HSE06-D3(BJ)//r2SCAN+rVV10 gives a neutral O atom on N's site in clean Ga-adatom GaN(000$\bar{1}$)-(2×2) surface (surface supercell of 1.05 nm²) (remark: r2SCAN+rVV10 missed its lab check; the polar slab has an unscreened field; the reference has a trapped carrier, so it depends on that one's depth) a segregation energy from the fifth atomic layer to the top atomic layer (a threefold site) (negative if favourable) of -1.11 eV.